gas-phase dissociative ionization e⁻ + InCl2(Me-amd) → InCl(Me-amd) + Cl⁺ + 2 e⁻, Me-amd: N,N'-dimethylacetamidinato; PBE0-D3(BJ)//ωB97X-D3(BJ) (remark: not checked against measurements); thermodynamic threshold (T = 0 K) 16.96 eV
nickel monosilicide in Pnma, No. 62, unsupported (100) film with a thickness of 0.77 nm, made, 12 atomic layers, Si termination top and bottom, bulk-truncated d12(Si–Ni) = 0.87 Å, ordered F adatoms (5.4 nm⁻²) on the top face only, 300 K, I ∥ [001]; RPBE on rescaled r2SCAN geometries (remark: not checked against measurements); G_ball/W 4.33 G₀/nm; ballistic conductance normalised to cross-sectional area 0.430 ×10¹⁵ S/m²; ballistic conductance per unit area normalised by its bulk value 0.878; conductivity normalised by its bulk value at the same constant τ 0.399; fraction of the adsorbate-free film's ballistic conductance along the same lattice direction 1.12
gas-phase reaction Zr(NH2)3(NMe2) → Zr(NH2)3 + NMe2; a collision-limit estimate on r2SCAN-D4//PBE0-D3(BJ) (remark: not checked against measurements); log10 k∞ (s⁻¹), upper bound, 200 °C -18.3; log10 k∞ (s⁻¹), upper bound, 300 °C -11.8; log10 k∞ (s⁻¹), upper bound, 400 °C -7.3
gold in Fm3̄m, No. 225, unsupported (110) film with a thickness of 1.75 nm, made, 12 monolayers, 300 K, transport along [11̄0]; RPBE on rescaled r2SCAN geometries (remark: not checked against measurements); Sharvin conductance per width GSh/W at a Fermi-level offset of -0.2 eV 19.4 G₀/nm; Sharvin conductance per width GSh/W at a Fermi-level offset of -0.1 eV 19.5 G₀/nm; Sharvin conductance per width GSh/W at a Fermi-level offset of +0.1 eV 20.4 G₀/nm; Sharvin conductance per width GSh/W at a Fermi-level offset of +0.2 eV 20.5 G₀/nm
silicon (100) surface in the 2×1 reconstruction with one hydrogen atom at each end of every dimer, etch step (*Si)2(*SiH)SiH + HCl(g) → (*Si)(*SiH)SiHCl + *SiH (HCl breaking the Si-Si back bond; biaxially strained by +2%), in-plane cell area of 1.23 nm²; transition-state theory on HSE06-D3(BJ)//r2SCAN+rVV10 with a CCSD(T) cluster correction (remark: r2SCAN+rVV10 missed its lab check on barriers); log10 of the reaction rate per free site in s⁻¹ from the gas phase at 1 Torr and 25 °C -18.8; log10 of the reaction rate per free site in s⁻¹ from the gas phase at 1 Torr and 250 °C -9.4; log10 of the reaction rate per free site in s⁻¹ from the gas phase at 1 Torr and 600 °C -4.2; log10 of the rate constant in s⁻¹ for reaction from the adsorbed state at 25 °C -12.5; log10 of the rate constant in s⁻¹ for reaction from the adsorbed state at 250 °C -2.0
dried amorphous SiO₂ surface with strained, exposed Si and a free OH density of 1.4 nm⁻², C atom (in C9H24N3Zr; bonded to 2 H, N and C; C-N 1.45 Å, C-C 1.53 Å; one of 2 alike) of reacted Zr(NEtMe)4 (split into C9H24N3Zr (on O and Si) and C3H8N (on Si)), adsorbate coverage of 0.69 per nm²; r2SCAN+rVV10 (remark: one small patch, and a learned potential made the glass; the surface is metastable, as it has a lower form; other products may be lower); shortest C-H bond distance 1.10 Å; longest C–H bond length 1.11 Å; z − z(top heavy atom of the adsorbate-free surface) 3.3 Å
non-crystalline Ga-Zn oxide of metal composition Ga:Zn = 1:2, Zn atom (with a share of the trapped electrons; neighbours O at 2.00, 2.02 and 2.07 Å; nearest metal Ga at 2.38 Å; 3.23 Å from the defect) at interstitial H (charge -1; as a hydroxyl; nearest metals Ga at 2.3 Å, Zn at 2.4 Å, Ga at 2.7 Å, Ga at 2.8 Å and Zn at 2.9 Å); LAK on r2SCAN geometries (remark: such values missed their lab check; a learned potential made the glass; metals trap two of the electrons, and in HSE06 such forms are almost never as stable as charge +1); ⁶⁷Zn quadrupole coupling constant (C_Q) -25.6 MHz; EFG asymmetry parameter η 0.67
the aqueous equilibrium [WO2Cl2(OH)(H2O)]⁻ ⇌ [WO2Cl2(OH)2]²⁻ + H⁺; ωB97M-V/SMD//B3LYP-D4 with 12 explicit outer waters (remark: this method missed its lab check; the method's mean absolute error on like measurements is 1.6 log units); acid dissociation exponent at 25 °C 2.2; standard molar Gibbs energy of reaction at 25 °C 12.7 kJ mol⁻¹
(Ca, Si)-codoped w-AlN with Ca on 8.33% and Si on 8.33% of cation sites, (0001) film, εxx = εyy = +2%, single SQS cell (Al₄₀Ca₄Si₄N₄₈); r2SCAN+rVV10; effective coordination number of N 3.7; mean interatomic distance from N to its bonded neighbors 1.900 Å
gas-phase dissociative electron attachment e⁻ + B(vinyl)2 → B(vinyl) + C2H3⁻; CCSD(T)//ωB97X-D3(BJ) (remark: not checked against measurements); thermodynamic threshold (T = 0 K) 3.16 eV
gas-phase reaction MoBr3 → MoBr2 + Br; optB88-vdW//PBE0-D3(BJ) (remark: not checked against measurements); ΔHr(T = 298 K) 344.6 kJ mol⁻¹
gas-phase DEA reaction SiH₂F + e⁻ → SiH₂⁻ + F; CCSD(T)//ωB97X-D3(BJ) (remark: not checked against measurements); thermodynamic threshold (T = 0 K) 4.30 eV
SiH3OC(CH3)(CHC(CH3)(O)) adsorbed on Sc/Si-terminated ScSi(010) (axes c < a < b); optB88-vdW//rev-vdW-DF2 (remark: the same calculation in rev-vdW-DF2 missed its lab check; the program warned about an electronic state; a lower, chelated state may have been missed); ΔE_ads (negative for stable adsorption) -3.61 eV; formation energy w.r.t. CH₄(g) + H₂O(g) + SiH₄(g) + H₂(g) 1.39 eV
gaseous ZnCl(NSi2H6)⁻, doublet, anion of: chloro(disilylamido)zinc; ωB97X-D3(BJ); zinc–chlorine distance 2.283 Å; zinc–nitrogen distance 1.967 Å; angle between the Zn–Cl and Zn–N bonds 110 degrees
amorphous multicomponent oxide with In, Ga and Zn cations in a mole ratio of 3:1:2, In atom (bonded to 5 O at 2.16 to 2.36 Å), non-defective cell, melt-quench realization 2; r2SCAN with semicore states (remark: such values missed their lab check, which had only other elements; a learned potential made the glass); ¹¹⁵In C_Q 147 MHz
Al(CH₂CHCH₂)_ads → Al_ads + CH₂CHCH₂_ads on Al/Rh-terminated RhAl(110); harmonic transition-state theory on r2SCAN+rVV10//rev-vdW-DF2 (remark: the same calculation in rev-vdW-DF2 missed its lab check on barriers); log10(kf/s⁻¹) at 200 °C 4.6; log10(kf/s⁻¹) at 300 °C 5.7; log10(kf/s⁻¹) at 400 °C 6.5; lg(k_rev/s⁻¹) at 300 °C, site-normalised, unit coverages 6.7
alpha-aluminum(III) oxide, carbon–magnesium complex (CO–MgAl), C1 geometry, q = +1; HSE06 at r2SCAN's lattice; average distance between the defect C atom and 2 neighboring O atoms 1.541 Å; shortest Mg–O bond length at the defect 1.873 Å
Ti3AlN in Pm-3m, r2SCAN structure; PBEsol + Boltzmann transport with a constant mean free path (remark: the same calculation in r2SCAN missed its lab check; the lattice has imaginary phonons at 295 K in one or more functionals); apparent carrier concentration from the magnitude of the mean Hall coefficient at 295 K 1.35 ×10²² cm⁻³; Hall mobility μH at 295 K per nanometer of mean free path 2.13 cm2/V·s
gaseous MoBr3, 10 Pa diluted in 100 Pa N₂; unimolecular rate theory on CCSD(T)//PBE0-D3(BJ) (remark: the same calculation in ωB97M-V missed its lab check on main-group rates); log10(k_max / s⁻¹) for total one-step unimolecular decomposition at 100 °C, with k_max an upper bound -30.5; log10(k_max / s⁻¹) for total one-step unimolecular decomposition at 200 °C, with k_max an upper bound -21.5; log10(k_max / s⁻¹) for total one-step unimolecular decomposition at 300 °C, with k_max an upper bound -15.7; log10(k_max / s⁻¹) for total one-step unimolecular decomposition at 400 °C, with k_max an upper bound -11.6
an isolated pair of neutral Cl and W atoms, lowest electronic state found, head-on collision, by centre-of-mass energy; scalar-relativistic Hartree-Fock (remark: not checked against measurements; lacks spin-orbit coupling, which matters here); apsis of the collision at 1 eV 1.831 Å; apsis of the collision at 3 eV 1.753 Å; apsis of the collision at 10 eV 1.586 Å; apsis of the collision at 30 eV 1.358 Å; apsis of the collision at 100 eV 1.077 Å
gas-phase reaction ZnMe2 + H2S → ZnMe(SH) + CH4; transition-state theory on r2SCAN-D4//PBE0-D3(BJ) (remark: not checked against measurements; the barrier from the reactants' complex may be much higher); lg(k′/s⁻¹) at 200 °C and 100 Pa coreactant partial pressure, pseudo-first-order -3.1; lg(k′/s⁻¹) at 300 °C and 100 Pa coreactant partial pressure, pseudo-first-order -1.9; lg(k′/s⁻¹) at 400 °C and 100 Pa coreactant partial pressure, pseudo-first-order -1.0
perovskite-phase SrTiO₃ with 2 yttrium substituted for titanium and 1 oxygen vacancy for every 8 formula units, lowest-energy config. found, stress σ = 0, s.g. P1; DD-PBE0 on r2SCAN+rVV10 geometries (remark: not checked against measurements); calculated band gap 4.91 eV
the gas-phase dissociative ionization e⁻ + PH2(OtBu) → PH2⁺ + OtBu + 2 e⁻; CCSD(T)//ωB97X-D3(BJ) (remark: not checked against measurements); thermodynamic threshold (T = 0 K) 13.17 eV
clean Cu(111) surface, surface Cu atom (bonded to 9 Cu, and to Si of the adsorbate; level with the adsorbate-free surface's top heavy atom; Cu-Cu 2.50 to 2.54 Å, Cu-adsorbate Si 2.78 Å) beside intact adsorbed SiCl2, adsorbate coverage of 1.14 per nm²; r2SCAN ΔSCF on r2SCAN+rVV10 geometries (remark: its lab check passed, but had no case like this; at best metastable, as a reacted form is lower); BE(Cu 2p3/2) relative to the Fermi edge with single-line experimental calibration 932.59 eV; Cu 2p3/2 chemical shift referenced to the substrate's own Cu 2p3/2 line -0.22 eV; Cu 2p3/2 core-level shift excluding final-state screening, relative to the same line of the substrate -0.36 eV; relaxation contribution to the Cu 2p3/2 chemical shift with respect to the substrate peak 0.14 eV
clean Co(0001) surface, bis(ethylcyclopentadienyl)ruthenium adsorbed on a full inhibitor layer of 3-hexyne (bound by hexyne → C6H9* + ½ H2; 3.4 per nm²), supercell area of 1.47 nm²; r2SCAN+rVV10 (remark: not checked against measurements); non-dissociative adsorption energy (negative if bound) -0.75 eV
Ge(SiH₃)(OH)₂-SiH₃ + OH⁻ + N(CH₃)₄⁺ reaction (aqueous, Ge-Si cleavage, SiGe cluster model), 3 more waters included explicitly, 1 mol dm⁻³ etchant with its components already associated, proceeds associatively; LC-ωPBE-D3(BJ)/SMD//B3LYP-D4 (remark: this method missed its lab check); Gibbs energy change ΔG for forming the prereaction complex from the separated reactants at 25 °C -0.1 kJ mol⁻¹; free energy of TS1 with respect to the isolated reactants at 25 °C (Ge–O formation with 2 H transfers) 33.9 kJ mol⁻¹; Gibbs energy change from the separated reactants to the first intermediate (adduct) at 25 °C 19.8 kJ mol⁻¹; G_rel(TS2) at 25 °C (Ge–Si bond rupture, isolated reactants = 0) 78.7 kJ mol⁻¹; ΔG(separated reactants → Int2) at 25 °C, with the bond cleaved and a new substituent on the central atom 69.1 kJ mol⁻¹; G_rel of the 3rd TS (H transfer, T = 25 °C, zero at separated reactants) 76.9 kJ mol⁻¹
cleavage of the Si–C bond in Si(OH)₃-CH₂SiH₃ (model cluster for SiC or SiCO) by aqueous F⁻, no further explicit waters, etchant at 1 mol/L, associative path; ωB97M-V/SMD//B3LYP-D4 (remark: this method missed its lab check; with so few waters the separated reactants lie too high, so the etchant seems too reactive); Gibbs energy change ΔG for forming the prereaction complex from the separated reactants at 25 °C -33.6 kJ mol⁻¹; ΔG_TS1 relative to the sum of the isolated reactants (Si–F bond making, T = 25 °C) -11.6 kJ mol⁻¹; free energy ΔG of the reaction intermediate referenced to infinitely separated reactants (adduct, 25 °C) -32.5 kJ mol⁻¹; Gibbs free energy change ΔG on going from the separated reactants to the second TS (Si–C scission and hydrogen transfer) at 25 °C 51.9 kJ mol⁻¹; ΔG of the product complex vs. separated reactants (25 °C) -107.9 kJ mol⁻¹
hydroxylated hexagonal La₂O₃(0001) surface with 10.0 OH/nm², reaction OH* + EtSH → SEt* + H2O (surface group's replacement), surface supercell of 1.20 nm²; rev-vdW-DF2//r2SCAN+rVV10 (remark: not checked against measurements; a barrierless path may exist; a higher saddle may lie on the way; a lower path may exist; the product isn't quite the equation's; the saddle covers only a later part of the step); activation energy from an intermediate 0.08 eV; TS energy vs. separated reactants -0.67 eV; reverse barrier height with respect to an intermediate 0.05 eV; overall activation energy, largest rise from any state to a later one, with desorption included 0.60 eV
(2×2)-O/Ru(0001) (0.25 ML, hcp hollow), surface Ru atom (bonded to 2 O and 9 Ru, and to Ti of the adsorbate; 1.3 Å below the adsorbate-free surface's top heavy atom) beside the adsorbed product of the step TiCl4 → TiCl3* + Cl*, adsorbate coverage of 0.99 per nm²; RPBE ΔSCF on r2SCAN+rVV10 geometries (remark: its lab check passed, but had no case like this; the product may have lower forms); BE(Ru 3d5/2) relative to the Fermi edge with single-line experimental calibration 279.99 eV; Ru 3d5/2 chemical shift referenced to the substrate's own Ru 3d5/2 line -0.01 eV
the gas-phase addition MoOCl4 + BH3 → MoH(BH2O)Cl4; ωB97X-D3(BJ); entropy change at 298 K and 1 bar from the separated reactants to the singlet activated complex of step 1 of 2 -133.5 J/(mol K); ZPE correction to the TS enthalpy relative to the isolated reactants (singlet surface, step 1 of 2) 9.7 kJ mol⁻¹
gaseous HfH2Cl, name: chlorodihydridohafnium; PBE0-D3(BJ)//ωB97X-D3(BJ) (remark: not checked against measurements); IP_vert 7.95 eV; IP_ad 7.40 eV; EA_v 0.65 eV; AEA 0.75 eV; negative-ion vertical detachment energy 1.09 eV
amorphous multicomponent oxide with In, Ga and Zn cations in a mole ratio of 5:1:3, O atom (bonded to 1 In and 3 Zn; 2.58 Å from the defect) at interstitial H (charge -1; as H on metal; nearest metals Zn at 1.7 Å, In at 1.9 Å, In at 2.9 Å, Zn at 3.1 Å and In at 3.5 Å); r2SCAN (remark: such values missed their lab check; a learned potential made the glass; usually not the lowest form at this charge; includes a lasting rearrangement of the glass); C_Q(¹⁷O) -2.82 MHz; EFG asymmetry parameter η 0.73